First-principles data

Within r2SCAN meta-GGA, orthorhombic Ag2SiTe2Se (Cmc21) is found to have a ρ_calc of 5.63 g/cm³, an E_hull (compound itself excluded from the hull) of 62 meV per atom and an E_coh per atom of 3.06 eV/atom.
Within DFT (PBEsol), hexagonal Ti2InN (P63/mmc) is found to have a ρ_el-ph (T = 300 K, lowest-resistivity direction) of 31.47 μΩ·cm, a ρ_max/ρ_min over crystal directions of 1.00, a ρ_ph(77 K) from Ziman's resistivity formula of 2.63 μΩ·cm, a phonon-limited TCR at 300 K of 0.428 % per K, a Drude scattering time τ at 300 K of 14.8 fs and a DFT-PBEsol intraband plasma frequency of 3.24 eV.
The (112) surface of CsMoO2F3 (Imma) was studied in r2SCAN meta-GGA, where its specific surface energy equals 0.2 J/m².
rhombohedral Mn3WO6 (R-3) was studied in r2SCAN meta-GGA (remark: without LO-TO splitting), where its ω_max(Γ) equals 783 cm^-1.
Sr2Nb5O9 (P4/mmm) was studied in DFT (PBEsol), where its net spin moment equals 0.0 Bohr magnetons per atom.
Within r2SCAN+DMFT at 600 K with a fixed double counting, paramagnetic, with an assumed rate for phonons, hexagonal Fe3Ni13 (P-6m2) is found to have a ρ_DMFT(600 K) of 75 μΩ·cm.
Within PBEsol+DMFT at 600 K with no U on the anions, paramagnetic, at long wavelengths, hexagonal FeInO3 (P63/mmc) is found to have a long-wavelength refractive index from DMFT of 2.09.
Within r2SCAN meta-GGA, rhombohedral CaMgO2 (R-3m) (remark: without LO-TO splitting) is found to have an ω_max(Γ) of 529 cm^-1.
Within r2SCAN meta-GGA, a (331)-oriented surface of C15 MgZn2 (Fd-3m) is found to have a specific surface energy of 1.1 J/m².
Within r2SCAN+U, BaCrP2O7 (P-1) is found to have a shear modulus μ of 25 GPa and a modulus of elasticity of 66 GPa.
The (32-51) surface of Ag6Cd (R-3) was studied in r2SCAN meta-GGA, where its specific surface energy equals 1.0 J/m².
Within r2SCAN+rVV10, rhombohedral Ti3PtN (R-3c) is found to have an average volume per atom of 14 A^3/atom.